Simulation summary

| Crystal | Case | Functional | Remark | Smallest bond length d(N–Ta) [Å] | Largest bond length d(N–Ta) [Å] | r(N_surf–Ga_ads) [Å] |
|---|---|---|---|---|---|---|
| bare, distorted (100) surface of cubic TaN | surface N atom (bonded to 4 Ta, and to Ga of the adsorbate; 0.2 Å above the adsorbate-free surface's top heavy atom) beside intact adsorbed GaEt3, surface concentration Γ = 0.65 nm⁻² | r²SCAN+rVV10 | the thin slab distorts; the surface is metastable, as it has a lower form | 2.16 | 2.23 | 2.01 |